Simulation summary

Compound	Case	Method	Remark	Gas-phase electronic part of the Gibbs energy barrier at 25 °C [kJ/mol]	Continuum solvation part of the Gibbs energy barrier at 25 °C [kJ/mol]	Zero-point part of the Gibbs energy barrier at 25 °C [kJ/mol]	Thermal enthalpy part of the Gibbs energy barrier at 25 °C [kJ/mol]	Entropic (-TΔS) part of the Gibbs energy barrier at 25 °C [kJ/mol]
cleavage of the Si–H bond in the SiH(GeH3)(OH)–H cluster model of SiGe by HF2⁻ in aqueous solution	1 M etchant, 3 more waters treated explicitly, associative channel	ωB97M-V/SMD//B3LYP-D4	this method missed its lab check	-55.1	51.0	10.7	-1.1	52.2